{"formula": "CdI₂-type bilayer CaBr₂, parallel layers, stacking AbC BcA", "case": "sites lettered from the bottom, anions in capitals", "xc": "r2SCAN+rVV10", "vertical distance between the nearest atomic planes of adjacent layers [Å]": 3.155, "wavenumber of the rigid-layer shear mode [cm-1]": 15.6, "rigid-layer compressional mode frequency [cm-1]": 29.5}
{"formula": "gaseous PtCl3", "case": "name: platinum trichloride", "xc": "binary-encounter-Bethe (BEB) theory on G0W0 levels//ωB97X-D3(BJ)", "remark": "not checked against measurements", "rate coefficient for ionization by electron impact (Maxwell–Boltzmann distribution, k_BT_e = 2 eV) [m³/s]": 3.3e-16, "rate coefficient for ionization by electron impact (Maxwell–Boltzmann distribution, k_BT_e = 3 eV) [m³/s]": 3.1e-15, "rate coefficient for ionization by electron impact (Maxwell–Boltzmann distribution, k_BT_e = 5 eV) [m³/s]": 2.2e-14, "rate coefficient for ionization by electron impact (Maxwell–Boltzmann distribution, k_BT_e = 10 eV) [m³/s]": 1.1e-13}
{"formula": "Ge–Si oxidation reaction between HO₂⁻ and the Ge(OH)₃–SiH₃ molecular cluster model of SiGe in aqueous solution", "case": "3 further explicit waters, etchant at 1 mol/L, multistep oxidation", "xc": "PBE0-D3(BJ)/SMD//B3LYP-D4", "remark": "this method missed its lab check", "G_rel(TS3) referenced to separated reactants, Ge-O bond making and O-O bond breaking, 25 °C [kJ mol⁻¹]": 4.6}
{"formula": "monoclinic (P21/c) Hf0.5Zr0.5O2 with Ba on 3.12% of the cation sites and compensating vacancies on 1.56% of the O sites", "case": "clamped to the polar phase's (001) plane at -3% biaxial strain, in its own lowest orientation, one quasi-random Zr16Hf15BaO63 cell", "xc": "HSE06 on r2SCAN+rVV10 geometries", "remark": "not checked against measurements", "HOMO offset relative to the polar Pca2_1 film, with levels aligned at the anions [eV]": -0.04, "CBO with respect to the polar Pca21 film, aligned at the anions [eV]": -0.21}
{"formula": "Zn2SnO4 (P4122) with W on 12.5% of the Sn sites (1.5×10²¹ cm⁻³)", "case": "periodic array of neutral dopants, at the undoped r2SCAN lattice, no spin-orbit coupling", "xc": "r²SCAN", "remark": "not checked against measurements; dopant states pin the Fermi level, so the carrier count is an estimate", "total moment μ_tot per dopant [μ_B]": 1.81, "atom-resolved magnetic moment M(W) [μ_B]": 1.39, "magnetic moment on the neighbours of W [μ_B]": 0.07}
{"formula": "hydroxylated (11̄02) surface of α-Al₂O₃ with OH coverages of 4.1 nm⁻² (terminal) and 4.1 nm⁻² (bridging)", "case": "surface O atom (bonded to 2 H and Al; accepting an H bond from O, donating an H bond to S; 0.1 Å above the adsorbate-free surface's top heavy atom) beside reacted EtSH (split into C2H5S (on Al) and H (on O)), coverage 0.82 per nm²", "xc": "HSE06 ΔSCF on r2SCAN+rVV10 geometries", "remark": "its lab check passed, but had no case like this; other products may be lower", "O 1s binding energy (referenced to the vacuum level of the adsorbate-free surface, calibrated to one measured line) [eV]": 538.65, "O 1s binding energy shift relative to the substrate peak [eV]": 2.89}
{"formula": "a-SiO₂ terminated by OH at an areal density of 4.1 nm⁻²", "case": "band of the O-H stretch of hydrogen-bonded OH bonded to Si (the lower in wavenumber of 2 such; one mode per cell) at the reacting site after the step O-H* + O-Ru(C5H5)* → (O)2Ru* + CpH (earlier: RuCp2 binds at O-H and loses Cp as CpH), 1.5 nm² cell", "xc": "PBEsol", "remark": "one small patch, and a learned potential made the glass; the product may have lower forms", "average length of the bonds undergoing the stretching vibration [Å]": 0.997}
{"formula": "β-Si₃N₄(0001) (NH₂: 6.0 nm⁻², NH: 6.0 nm⁻²)", "case": "band of the rock of NH2 bonded to two Si (one mode per cell) at the reacting site after the step N-H* + MoF6 → N-MoF5* + HF, 1.5 nm² cell", "xc": "PBEsol", "remark": "not checked against measurements; other bonds also changed, which the equation doesn't show; the product may have lower forms", "out-of-plane IR intensity per cell [km/mol]": 4.7}